Computed values

RbVO2(IO3)2 (P-1) by r2SCAN meta-GGA => vibrational Helmholtz free energy at 50 K 64 meV atom⁻¹, vibrational Helmholtz free energy at 100 K 61 meV atom⁻¹, vibrational Helmholtz free energy at 200 K 47 meV atom⁻¹, vibrational Helmholtz free energy at 298 K 25 meV atom⁻¹, vibrational Helmholtz free energy at 600 K -78 meV atom⁻¹, vibrational Helmholtz free energy at 1000 K -270 meV atom⁻¹
La2MgSiO6 (R-3) by r2SCAN meta-GGA => vibrational Helmholtz free energy at 50 K 70 meV atom⁻¹, vibrational Helmholtz free energy at 100 K 69 meV atom⁻¹, vibrational Helmholtz free energy at 200 K 61 meV atom⁻¹, vibrational Helmholtz free energy at 298 K 45 meV atom⁻¹, vibrational Helmholtz free energy at 600 K -37 meV atom⁻¹, vibrational Helmholtz free energy at 1000 K -200 meV atom⁻¹
P1 Rh1 Te1 (Pbca) by r2SCAN meta-GGA => vibrational Helmholtz free energy at 50 K 41 meV atom⁻¹, vibrational Helmholtz free energy at 100 K 39 meV atom⁻¹, vibrational Helmholtz free energy at 200 K 25 meV atom⁻¹, vibrational Helmholtz free energy at 298 K 2 meV atom⁻¹, vibrational Helmholtz free energy at 600 K -111 meV atom⁻¹, vibrational Helmholtz free energy at 1000 K -320 meV atom⁻¹
rock-salt silver(I) bromide by r2SCAN meta-GGA => vibrational Helmholtz free energy at 50 K 11 meV atom⁻¹, vibrational Helmholtz free energy at 100 K 1 meV atom⁻¹, vibrational Helmholtz free energy at 200 K -37 meV atom⁻¹, vibrational Helmholtz free energy at 298 K -86 meV atom⁻¹, vibrational Helmholtz free energy at 600 K -282 meV atom⁻¹, vibrational Helmholtz free energy at 1000 K -602 meV atom⁻¹
In7 Te10 (R32) by r2SCAN+rVV10 => vibrational Helmholtz free energy at 50 K 17 meV atom⁻¹, vibrational Helmholtz free energy at 100 K 9 meV atom⁻¹, vibrational Helmholtz free energy at 200 K -23 meV atom⁻¹, vibrational Helmholtz free energy at 298 K -67 meV atom⁻¹, vibrational Helmholtz free energy at 600 K -244 meV atom⁻¹, vibrational Helmholtz free energy at 1000 K -540 meV atom⁻¹
beta-KBiP2Se6 by r2SCAN+rVV10 => vibrational Helmholtz free energy at 50 K 30 meV atom⁻¹, vibrational Helmholtz free energy at 100 K 24 meV atom⁻¹, vibrational Helmholtz free energy at 200 K 0.0 meV atom⁻¹, vibrational Helmholtz free energy at 298 K -35 meV atom⁻¹, vibrational Helmholtz free energy at 600 K -185 meV atom⁻¹, vibrational Helmholtz free energy at 1000 K -442 meV atom⁻¹
germanium monoselenide (R-3m) by r2SCAN+rVV10 => vibrational Helmholtz free energy at 50 K 25 meV atom⁻¹, vibrational Helmholtz free energy at 100 K 20 meV atom⁻¹, vibrational Helmholtz free energy at 200 K -3 meV atom⁻¹, vibrational Helmholtz free energy at 298 K -38 meV atom⁻¹, vibrational Helmholtz free energy at 600 K -187 meV atom⁻¹, vibrational Helmholtz free energy at 1000 K -444 meV atom⁻¹
Cu2 Fe1 S4 Si1 (Pmn2_1) by r2SCAN meta-GGA => vibrational Helmholtz free energy at 50 K 44 meV atom⁻¹, vibrational Helmholtz free energy at 100 K 41 meV atom⁻¹, vibrational Helmholtz free energy at 200 K 26 meV atom⁻¹, vibrational Helmholtz free energy at 298 K 2 meV atom⁻¹, vibrational Helmholtz free energy at 600 K -113 meV atom⁻¹, vibrational Helmholtz free energy at 1000 K -323 meV atom⁻¹
body-centered cubic niobium metal by r2SCAN meta-GGA => vibrational Helmholtz free energy at 50 K 26 meV atom⁻¹, vibrational Helmholtz free energy at 100 K 21 meV atom⁻¹, vibrational Helmholtz free energy at 200 K -1 meV atom⁻¹, vibrational Helmholtz free energy at 298 K -34 meV atom⁻¹, vibrational Helmholtz free energy at 600 K -179 meV atom⁻¹, vibrational Helmholtz free energy at 1000 K -431 meV atom⁻¹
Ca1 Fe1 O6 Te1 (P312) by r2SCAN+U (remark: Force constants that were fitted to randomly displaced supercells do give a clearly imaginary mode, which these waves may have missed) => vibrational Helmholtz free energy at 50 K 71 meV atom⁻¹, vibrational Helmholtz free energy at 100 K 69 meV atom⁻¹, vibrational Helmholtz free energy at 200 K 61 meV atom⁻¹, vibrational Helmholtz free energy at 298 K 46 meV atom⁻¹, vibrational Helmholtz free energy at 600 K -35 meV atom⁻¹, vibrational Helmholtz free energy at 1000 K -197 meV atom⁻¹
BaNbF7 (P21/m) by r2SCAN meta-GGA => vibrational Helmholtz free energy at 50 K 51 meV atom⁻¹, vibrational Helmholtz free energy at 100 K 48 meV atom⁻¹, vibrational Helmholtz free energy at 200 K 34 meV atom⁻¹, vibrational Helmholtz free energy at 298 K 11 meV atom⁻¹, vibrational Helmholtz free energy at 600 K -99 meV atom⁻¹, vibrational Helmholtz free energy at 1000 K -301 meV atom⁻¹
F1 Na3 O4 W1 (Pnma) by r2SCAN meta-GGA => vibrational Helmholtz free energy at 50 K 57 meV atom⁻¹, vibrational Helmholtz free energy at 100 K 54 meV atom⁻¹, vibrational Helmholtz free energy at 200 K 41 meV atom⁻¹, vibrational Helmholtz free energy at 298 K 18 meV atom⁻¹, vibrational Helmholtz free energy at 600 K -88 meV atom⁻¹, vibrational Helmholtz free energy at 1000 K -285 meV atom⁻¹
cesium thiocyanate (Pnma) by r2SCAN+rVV10 => vibrational Helmholtz free energy at 50 K 70 meV atom⁻¹, vibrational Helmholtz free energy at 100 K 64 meV atom⁻¹, vibrational Helmholtz free energy at 200 K 41 meV atom⁻¹, vibrational Helmholtz free energy at 298 K 9 meV atom⁻¹, vibrational Helmholtz free energy at 600 K -124 meV atom⁻¹, vibrational Helmholtz free energy at 1000 K -355 meV atom⁻¹
Al1 Nd1 Ni1 (P-62m) by r2SCAN meta-GGA => vibrational Helmholtz free energy at 50 K 29 meV atom⁻¹, vibrational Helmholtz free energy at 100 K 24 meV atom⁻¹, vibrational Helmholtz free energy at 200 K 3 meV atom⁻¹, vibrational Helmholtz free energy at 298 K -28 meV atom⁻¹, vibrational Helmholtz free energy at 600 K -169 meV atom⁻¹, vibrational Helmholtz free energy at 1000 K -414 meV atom⁻¹
Sr3EuCl8 (I4/mmm) by r2SCAN+rVV10 => vibrational Helmholtz free energy at 50 K 25 meV atom⁻¹, vibrational Helmholtz free energy at 100 K 20 meV atom⁻¹, vibrational Helmholtz free energy at 200 K -3 meV atom⁻¹, vibrational Helmholtz free energy at 298 K -37 meV atom⁻¹, vibrational Helmholtz free energy at 600 K -185 meV atom⁻¹, vibrational Helmholtz free energy at 1000 K -441 meV atom⁻¹
Ho1 P1 S1 (Pnma) by r2SCAN meta-GGA => vibrational Helmholtz free energy at 50 K 39 meV atom⁻¹, vibrational Helmholtz free energy at 100 K 37 meV atom⁻¹, vibrational Helmholtz free energy at 200 K 22 meV atom⁻¹, vibrational Helmholtz free energy at 298 K -3 meV atom⁻¹, vibrational Helmholtz free energy at 600 K -122 meV atom⁻¹, vibrational Helmholtz free energy at 1000 K -337 meV atom⁻¹
O6 Pd1 V2 (C2/c) by r2SCAN meta-GGA => vibrational Helmholtz free energy at 50 K 74 meV atom⁻¹, vibrational Helmholtz free energy at 100 K 72 meV atom⁻¹, vibrational Helmholtz free energy at 200 K 61 meV atom⁻¹, vibrational Helmholtz free energy at 298 K 44 meV atom⁻¹, vibrational Helmholtz free energy at 600 K -44 meV atom⁻¹, vibrational Helmholtz free energy at 1000 K -214 meV atom⁻¹
Al2 Ge2 Sr3 (Immm) by r2SCAN meta-GGA => vibrational Helmholtz free energy at 50 K 27 meV atom⁻¹, vibrational Helmholtz free energy at 100 K 22 meV atom⁻¹, vibrational Helmholtz free energy at 200 K 0.0 meV atom⁻¹, vibrational Helmholtz free energy at 298 K -33 meV atom⁻¹, vibrational Helmholtz free energy at 600 K -178 meV atom⁻¹, vibrational Helmholtz free energy at 1000 K -430 meV atom⁻¹
vanadium dioxide (Pnma) by r2SCAN+U => vibrational Helmholtz free energy at 50 K 77 meV atom⁻¹, vibrational Helmholtz free energy at 100 K 75 meV atom⁻¹, vibrational Helmholtz free energy at 200 K 68 meV atom⁻¹, vibrational Helmholtz free energy at 298 K 54 meV atom⁻¹, vibrational Helmholtz free energy at 600 K -24 meV atom⁻¹, vibrational Helmholtz free energy at 1000 K -181 meV atom⁻¹
germanium(II) oxide (P2_12_12_1) by r2SCAN meta-GGA => vibrational Helmholtz free energy at 50 K 53 meV atom⁻¹, vibrational Helmholtz free energy at 100 K 51 meV atom⁻¹, vibrational Helmholtz free energy at 200 K 37 meV atom⁻¹, vibrational Helmholtz free energy at 298 K 16 meV atom⁻¹, vibrational Helmholtz free energy at 600 K -89 meV atom⁻¹, vibrational Helmholtz free energy at 1000 K -285 meV atom⁻¹
As1 In2 Pt8 (P4/mmm) by r2SCAN meta-GGA => vibrational Helmholtz free energy at 50 K 21 meV atom⁻¹, vibrational Helmholtz free energy at 100 K 15 meV atom⁻¹, vibrational Helmholtz free energy at 200 K -11 meV atom⁻¹, vibrational Helmholtz free energy at 298 K -48 meV atom⁻¹, vibrational Helmholtz free energy at 600 K -207 meV atom⁻¹, vibrational Helmholtz free energy at 1000 K -479 meV atom⁻¹
CsCl-type cesium auride by r2SCAN meta-GGA => vibrational Helmholtz free energy at 50 K 3 meV atom⁻¹, vibrational Helmholtz free energy at 100 K -13 meV atom⁻¹, vibrational Helmholtz free energy at 200 K -63 meV atom⁻¹, vibrational Helmholtz free energy at 298 K -124 meV atom⁻¹, vibrational Helmholtz free energy at 600 K -359 meV atom⁻¹, vibrational Helmholtz free energy at 1000 K -731 meV atom⁻¹
MgFeRhO4 (P4122) by r2SCAN+U => vibrational Helmholtz free energy at 50 K 73 meV atom⁻¹, vibrational Helmholtz free energy at 100 K 72 meV atom⁻¹, vibrational Helmholtz free energy at 200 K 66 meV atom⁻¹, vibrational Helmholtz free energy at 298 K 53 meV atom⁻¹, vibrational Helmholtz free energy at 600 K -20 meV atom⁻¹, vibrational Helmholtz free energy at 1000 K -173 meV atom⁻¹
Br9 Hf2 Rb1 (P2/c) by r2SCAN+rVV10 => vibrational Helmholtz free energy at 50 K 18 meV atom⁻¹, vibrational Helmholtz free energy at 100 K 9 meV atom⁻¹, vibrational Helmholtz free energy at 200 K -23 meV atom⁻¹, vibrational Helmholtz free energy at 298 K -67 meV atom⁻¹, vibrational Helmholtz free energy at 600 K -245 meV atom⁻¹, vibrational Helmholtz free energy at 1000 K -542 meV atom⁻¹
SrMgBiF (P4/nmm) by r2SCAN+rVV10 => vibrational Helmholtz free energy at 50 K 28 meV atom⁻¹, vibrational Helmholtz free energy at 100 K 23 meV atom⁻¹, vibrational Helmholtz free energy at 200 K 1 meV atom⁻¹, vibrational Helmholtz free energy at 298 K -31 meV atom⁻¹, vibrational Helmholtz free energy at 600 K -175 meV atom⁻¹, vibrational Helmholtz free energy at 1000 K -425 meV atom⁻¹
SrRhGe3 (I4mm) by r2SCAN meta-GGA => vibrational Helmholtz free energy at 50 K 26 meV atom⁻¹, vibrational Helmholtz free energy at 100 K 21 meV atom⁻¹, vibrational Helmholtz free energy at 200 K 0.0 meV atom⁻¹, vibrational Helmholtz free energy at 298 K -33 meV atom⁻¹, vibrational Helmholtz free energy at 600 K -178 meV atom⁻¹, vibrational Helmholtz free energy at 1000 K -429 meV atom⁻¹
Ag1 S1 Se1 Y1 (Cmm2) by r2SCAN meta-GGA => vibrational Helmholtz free energy at 50 K 25 meV atom⁻¹, vibrational Helmholtz free energy at 100 K 19 meV atom⁻¹, vibrational Helmholtz free energy at 200 K -5 meV atom⁻¹, vibrational Helmholtz free energy at 298 K -40 meV atom⁻¹, vibrational Helmholtz free energy at 600 K -192 meV atom⁻¹, vibrational Helmholtz free energy at 1000 K -453 meV atom⁻¹
ordered In0.875Ga0.125P (F-43m) by r2SCAN+rVV10 => vibrational Helmholtz free energy at 50 K 39 meV atom⁻¹, vibrational Helmholtz free energy at 100 K 35 meV atom⁻¹, vibrational Helmholtz free energy at 200 K 17 meV atom⁻¹, vibrational Helmholtz free energy at 298 K -10 meV atom⁻¹, vibrational Helmholtz free energy at 600 K -136 meV atom⁻¹, vibrational Helmholtz free energy at 1000 K -360 meV atom⁻¹
Ag2 F8 Zn3 (C2/m) by r2SCAN meta-GGA => vibrational Helmholtz free energy at 50 K 40 meV atom⁻¹, vibrational Helmholtz free energy at 100 K 36 meV atom⁻¹, vibrational Helmholtz free energy at 200 K 19 meV atom⁻¹, vibrational Helmholtz free energy at 298 K -8 meV atom⁻¹, vibrational Helmholtz free energy at 600 K -132 meV atom⁻¹, vibrational Helmholtz free energy at 1000 K -355 meV atom⁻¹
O6 Ti1 V1 Y2 (P2_1/c) by r2SCAN+U => vibrational Helmholtz free energy at 50 K 64 meV atom⁻¹, vibrational Helmholtz free energy at 100 K 63 meV atom⁻¹, vibrational Helmholtz free energy at 200 K 55 meV atom⁻¹, vibrational Helmholtz free energy at 298 K 39 meV atom⁻¹, vibrational Helmholtz free energy at 600 K -45 meV atom⁻¹, vibrational Helmholtz free energy at 1000 K -212 meV atom⁻¹
N7 P3 Sc2 (P-42_1m) by r2SCAN meta-GGA => vibrational Helmholtz free energy at 50 K 104 meV atom⁻¹, vibrational Helmholtz free energy at 100 K 103 meV atom⁻¹, vibrational Helmholtz free energy at 200 K 99 meV atom⁻¹, vibrational Helmholtz free energy at 298 K 89 meV atom⁻¹, vibrational Helmholtz free energy at 600 K 31 meV atom⁻¹, vibrational Helmholtz free energy at 1000 K -95 meV atom⁻¹
Ba2LaInS5 (Cmc21) by r2SCAN+rVV10 => vibrational Helmholtz free energy at 50 K 29 meV atom⁻¹, vibrational Helmholtz free energy at 100 K 24 meV atom⁻¹, vibrational Helmholtz free energy at 200 K 3 meV atom⁻¹, vibrational Helmholtz free energy at 298 K -29 meV atom⁻¹, vibrational Helmholtz free energy at 600 K -171 meV atom⁻¹, vibrational Helmholtz free energy at 1000 K -418 meV atom⁻¹